r2SCAN run on ThZn2 (P6/mmm), [1-100]–[11-20] shear strain: +2.4% (remark: without LO-TO splitting) finished: highest zone-center phonon = 198 cm⁻¹